Within RPBE on rescaled r2SCAN geometries, P bound to the Al vacancy in AlMo3 (Pm-3n, No. 223) (P neighboring 12 Mo, incl. Al vacancy formation, μ_P from P2(g), μ_Al from pure Al) (remark: not checked against measurements) is found to have an energy of solution ΔE_sol (ZPE not included) of -0.45 eV and a dissolution energy with r2SCAN zero-point correction of -0.43 eV.
the gas-phase dissociative electron attachment e⁻ + Sc(allyl)3 → Sc(allyl)2⁻ + allyl was studied in r2SCAN-D4//ωB97X-D3(BJ) (remark: not checked against measurements; a ground state's spin is unsure), where its Eth (thermochemical, 0 K) equals 2.43 eV.
Within r2SCAN+rVV10//rev-vdW-DF2, the reaction TiCpCl3* → Ti(cyclo[CCHCHCHCH])Cl3* + H* on Al-terminated γ-TiAl(110) precovered with 3.7 CH3CH(CH2)CH3 per nm² (surface cell area 1.37 nm²) (remark: the same calculation in rev-vdW-DF2 missed its lab check on clean surfaces' barriers; the surface itself rearranges; the energy of spin polarization is rev-vdW-DF2's; the layer rearranges into a higher form than its reference, and a lower one may exist; may include a further rebuilding of the surface; the slab's lower magnetic state isn't used; it binds differently on the clean surface) is found to have a ΔETS relative to the clean surface (gas-phase reference for both) of 1.19 eV.
Within RPBE//r2SCAN+rVV10, the etch step *RuCl2 + *Cl → RuCl3(g) (the Ru is an adatom, and takes Cl from the terrace) on RuAl(110) with 1.0 Cl per square nanometre adsorbed on its terrace (1.00 nm² surface cell) (remark: not checked against measurements; its electronic state is in doubt; r2SCAN+rVV10's magnetism here may be an artefact; the open-shell product is less sure) is found to have a ΔEr for forming the separated products of 3.66 eV, a ΔE_des of the gaseous product of 3.17 eV and a ΔE_des of the volatile product from its most stable adsorbed configuration located of 3.12 eV.
Within r2SCAN+rVV10, the band of the O-H stretch of OH bonded to two Zn (one mode per cell) at the reacting site after the step O-H* + O-SiH2(NEt2)* → (O)2SiH2* + HNEt2 (earlier: SiH2(NEt2)2 binds at O-H and loses NEt2 as HNEt2) on InGaZnO4 (amorphous, surface OH: 6.9 nm⁻²) (cell area 1.2 nm²) (remark: such values missed their lab check in r2SCAN+rVV10; one small patch, and a learned potential made the glass; the product may have lower forms) is found to have a harmonic frequency ω of 3770 cm⁻¹, a Morse-estimated fundamental ν01 of 3579 cm⁻¹ and a harmonic frequency with H replaced by D of 2745 cm⁻¹.
The reaction O-WF3(OH)2* + H2O → O-WF2(OH)3* + HF (co-reactant's ligand exchange; following O-H* + WF6 → O-WF5* + HF and then O-WF5* + H2O → O-WF4(OH)* + HF and then O-WF4(OH)* + H2O → O-WF3(OH)2* + HF; the grafted W is bonded to one O of the surface) on α-cristobalite SiO2(101) with 4.9 single silanols per nm² (1.63 nm² cell) was studied in transition-state theory on HSE06-D3(BJ)//r2SCAN+rVV10 (remark: r2SCAN+rVV10 missed its lab check on barriers; a higher saddle may lie on the way), where its log10 of the rate constant (s⁻¹) for reaction from the adsorbed state at 300 °C equals 1.8 and its log10 of the rate constant (s⁻¹) for reaction from the adsorbed state at 400 °C equals 3.3.
(dimethylamino)silane (DMAS) adsorbed on the bare RuO2(110) surface (associative (non-dissociative) adsorption at 0.85 nm⁻²) was studied in r2SCAN+rVV10 (remark: the slab's magnetism is unchecked; the slab's magnetism is probably much exaggerated; at best metastable, as a reacted form is lower in r2SCAN+rVV10), where its deformation energy of the substrate equals 0.28 eV, its adsorbate distortion energy equals 0.37 eV, its interaction energy (E_int) of the distorted fragments, adsorbate and surface equals -2.52 eV and its nonlocal correlation contribution to the adsorption energy (dispersion) equals -0.57 eV.
Intact adsorbed SiH2(NEt2)2 on pristine MgO(100) (θ = 0.57 nm⁻²) was studied in r2SCAN on r2SCAN+rVV10 geometries, where its vacuum level with the adsorbate relative to that of the adsorbate-free surface equals -0.02 eV.
Within r2SCAN molecular dynamics, the recoil ejection of AlBr from the surface of clean Al(110) surface after addition of 4.4 Br/nm² (outward-normal kick to the whole AlBr group incl. shared ligands, 7 Al-Al and 1 Br-Al bonds to the surface, Al 2.40 Å below the highest atom, 0.90 nm² cell, 0 K, single trajectory at 2.917 eV recoil) is found to have a potential energy change at 23.44 fs of 0.44 eV, a potential energy change at 50.71 fs of 0.99 eV, a potential energy change at 77.98 fs of 1.31 eV, a potential energy change at 116.94 fs of 1.67 eV, a potential energy change at 159.8 fs of 1.99 eV and a potential energy change at 210.44 fs of 2.05 eV.
gaseous S(OiPr)2 (name: diisopropoxosulfur) was studied in ωB97M-V//ωB97X-D3(BJ), where its S(3p) character of the hole left by vertical ionisation equals 76 %, its O(2p) character of the hole left by vertical ionisation equals 15 %, its C(2p) character of the hole left by vertical ionisation equals 4 % and its r.m.s. radius of the orbital that loses an electron on vertical ionisation equals 1.5 Å.
a self-supporting (011)-cut sheet of orthorhombic HfO2 (polar space group Pmn2_1, No. 31) made up of 5 layers of cations (indexed on a 3.4 × 5.1 × 3.8 Å cell, at -1.5% biaxial strain, bare, faces named by its polarization as cut) was studied in LDA on r2SCAN+rVV10 geometries (remark: not checked against measurements; the film left that phase as it relaxed, and what it became depends on the search), where its slab excess energy over the equally strained bulk, divided by the combined area of both faces equals 1.122 J/m^2, its E − E_bulk(monoclinic P21/c, unstrained) equals 394.4 meV per cation and its vacuum level offset ΔE_vac (positive polar face minus negative polar face) equals 0.00 eV.
A F interstitial (F_i) in ordered In0.25Al0.75P (P-43m, No. 215) (alloy with ordered site occupancies) was studied in HSE06 hybrid DFT (remark: a lower state may be missing; the host's gap may be too narrow; this method missed its lab check), where its charge-state transition level (−1/+1) referenced to the VBM equals 0.57 eV and its charge-state transition level (−1/+1) under the CBM equals 1.84 eV.
Within LAK on r2SCAN geometries, an O atom (bonded to 2 In and 2 Zn; 2.99 Å from the defect) at an O vacancy (charge 0; the missing O was bonded to 4 In; nearest metals In at 1.8 Å, In at 1.9 Å, In at 1.9 Å, In at 3.6 Å and In at 3.7 Å) in amorphous In-Ga-Zn oxide (In:Ga:Zn = 5:1:3) (remark: such values missed their lab check; a learned potential made the glass) is found to have a NQCC C_Q for ¹⁷O of 2.20 MHz.
a Si vacancy near the interface of HfO2/SiO2 on Si(110) (4.4 Å into the Si from interface 4, the lower (110) face of Si against SiO2, at a site bonded to 4 Si, Fermi level at the VBM of Si, against Si) was studied in r2SCAN meta-GGA (remark: one site in one model; a nearby site is lower; a lower state of another sort isn't counted; a broken-symmetry spin state; not checked against measurements), where its ΔEf, charge state 0 equals 3.74 eV.
Within PBEsol ΔSCF on r2SCAN+rVV10 geometries, an O atom (bonded to Ru, and to Si of the surface; one of 2 alike) of intact adsorbed RuO4 on Si0.5Ge0.5(100), with OH on each dimer's Si and H on its Ge, on alternate sides of the row (coverage 0.82 per nm²) (remark: not checked against measurements; one random arrangement of the alloy; at best metastable, as a reacted form is lower; a bond of the surface opens; less sure, as electrons probably drifted into a level that the hole pulls down) is found to have a chemical shift ΔEb of the oxygen 1s binding energy relative to oxygen bonded to ruthenium in RuO4 vapour of -4.38 eV.
Within TASK on r2SCAN geometries, cubic BN (F-43m) doped with S on 6.25% of the N sites (5.3×10²¹ cm⁻³) (neutral dopants arranged periodically, fixed undoped r2SCAN cell, without spin-orbit interaction) (remark: the same calculation in HSE06 missed its lab check) is found to have an optical mass m_opt of the unperturbed host bands filled to the same electron concentration of 0.456 mₑ and an unscreened Drude plasma frequency of the pure host with equivalent rigid-band electron doping of 4.01 eV.
The reaction Si-O + NH3 → Si-NH2 + H-O of one molecule with one Si-O bond in vitreous ZrSiO4 (local environment of one typical 1.68 Å bond: 4 O around the attacked Si, 2 Si and 1 Zr around the leaving O, whose remaining bonds make 87° and 123° with that bond) was studied in PBE0-D3(BJ) on r2SCAN+rVV10 geometries (remark: the same calculation in r2SCAN+rVV10 missed its lab check on reaction energies; a learned potential made the glass; other bonds change too; the search is unsure in glasses with a metal), where its ΔEr with respect to the isolated gas molecule and the empty glass host (exothermic if < 0) equals 0.98 eV.
A substitutional Sc dopant (ScTi) in Ti (titanium) (P63/mmc, No. 194) was studied in PBEsol on r2SCAN geometries (remark: not checked against measurements), where its dissolution energy of Sc, referenced to bulk Sc equals 0.25 eV.
Within r2SCAN ΔSCF on r2SCAN+rVV10 geometries, a Cl atom (bonded to In of the surface) of reacted HfCl4 (split into Cl3Hf (on In and O) and Cl (on In)) on hydroxylated (111) surface of bixbyite-type In2O3 with a bridging OH coverage of 3.4 nm⁻² (θ = 0.56 nm⁻²) (remark: not checked against measurements; other products may be lower) is found to have a chemical shift ΔEb of the chlorine 2p3/2 binding energy relative to chlorine bonded to hafnium in HfCl4 vapour of -4.08 eV, an initial-state component of the Cl 2p3/2 binding energy shift with respect to Cl bound to Hf in gaseous HfCl4 of -2.67 eV and a screening contribution to the Cl 2p3/2 binding energy shift with respect to Cl bound to Hf in gaseous HfCl4 of -1.41 eV.
Within HSE06 at r2SCAN's lattice, a complex of a B dopant on an Al site and a vacancy on the Al sublattice (BAl–VAl) in wurtzite aluminium nitride (C1 geometry, q = -1) is found to have a shortest B–N bond length at the defect of 1.591 Å.
Within r2SCAN ΔSCF on r2SCAN+rVV10 geometries, a C atom (bonded to 3 H and Cl) of intact adsorbed CH3Cl on bare Cu(111) (coverage 1.14 per nm²) is found to have a binding energy of the C 1s photoemission line (zero at the Fermi level, calibrated using one measured line) of 285.81 eV.
Ga vacancy near the interface of coherently strained Al0.5Ga0.5N on GaN(0001) (1.6 Å into GaN from interface 2, N-face GaN (000-1) / Al0.5Ga0.5N, 4-fold N coordination) was studied in r2SCAN meta-GGA (remark: one site in one model; a metastable level in HSE06; a broken-symmetry spin state; the same calculation in HSE06 missed its lab check), where its ε(+1/0) − E_VBM, GaN equals 0.03 eV.
Within r2SCAN ΔSCF on r2SCAN+rVV10 geometries, a surface Si atom (bonded to 4 Ni, and to F of the adsorbate; 0.1 Å below the adsorbate-free surface's top heavy atom) beside intact adsorbed TaF5 on clean NiSi(010) (Pnma setting, b the shortest axis) (θ = 0.89 nm⁻²) (remark: its lab check passed, but had no case like this; the thin slab distorts; the surface is metastable, as it has a lower form; partly dissociated, with a bond stretched by over 18%; at best metastable, as a reacted form is lower) is found to have a binding energy of the Si 2p3/2 photoemission line (zero at the Fermi level, calibrated using one measured line) of 100.58 eV, a ΔEB(Si 2p3/2) relative to the substrate line of 1.02 eV, a Si 2p3/2 initial-state shift vs. the substrate line of 0.83 eV and a final-state contribution to the Si 2p3/2 core-level shift relative to the substrate peak of 0.19 eV.
Within rev-vdW-DF2, CH3OH* → CH2OH* + H* on Rh(211) precovered with 9.4 CO/nm² (surface cell area 1.07 nm²) (remark: this method missed its lab check on clean surfaces' barriers; the barrier may be far too high, as the path may not begin at the reactant's lowest pose; any barrier to entering the layer is left out) is found to have an apparent activation barrier, referenced to the gas-phase reactant of 0.19 eV.